Simulation summary

Mg$_3$ZnSeTe$_3$ (Cm)
functional: HSE
calculated E$_{gap}$: 2.5 eV

ordered Ga$_{0.6}$Al$_{0.4}$Sb (Imm2)
functional: GW (G0W0@r2SCAN)
calculated E$_{gap}$: 1.4 eV
observed: Ga0.6Al0.4Sb (alloy, F-43m): band gap = 1.16 eV (300 K, cast ingot, p-type 8.6e17 to 2.8e18 cm-3, optical)

AgAl$_4$ (C2/m), in the AgZn$_4$ lattice
functional: optPBE-vdW
calculated E$_{gap}$: 0.0 eV

Na$_4$Mg$_2$Zn$_2$SbAs$_3$ (Fmm2)
functional: B1WC
calculated E$_{gap}$: 1.0 eV

Co$_2$HfSi$_2$ (I4/mmm)
functional: WC
calculated E$_{gap}$: 0.0 eV

BaAg$_2$Se$_2$ (P$\bar{3}$m1), in the SrAg$_2$Se$_2$ lattice
functional: rSCAN
calculated E$_{gap}$: 1.1 eV

SnHfTa$_2$S$_8$ (P2/m)
functional: HSE06+D3(BJ)
calculated E$_{gap}$: 0.0 eV

AlGeS$_2$ (R$\bar{3}$m)
functional: HSE
calculated E$_{gap}$: 0.0 eV

FeMn$_2$CoAl$_2$ (I4/mmm)
functional: r2SCAN+rVV10
calculated E$_{gap}$: 0.0 eV

Ga$_3$NP$_2$ (I$\bar{4}$m2), ε = -3% along [001], all other strain components zero
functional: r²SCAN
calculated E$_{gap}$: 0.8 eV

Hf$_2$Zr$_2$S$_3$Se$_5$ (P3m1)
functional: LDA
calculated E$_{gap}$: 0.2 eV

Pb$_2$GeSiSe$_8$ (C2/m)
functional: optB86b-vdW
calculated E$_{gap}$: 0.0 eV

rock salt AlN, (001) plane strained biaxially by -3.6%, remaining dimensions unchanged
functional: HSE
calculated E$_{gap}$: 6.2 eV
observed: unstrained AlN (wurtzite, P63mc): band gap = 6.0 eV (300 K)

VAl (Cmmm)
functional: vdW-DF-cx
calculated E$_{gap}$: 0.0 eV

WCu$_2$ (I4/mmm)
functional: TPSS
calculated E$_{gap}$: 0.0 eV

B3NP2 (Imm2), +1.5% uniaxial strain along [010]
functional: HSE
calculated E$_{gap}$: 1.5 eV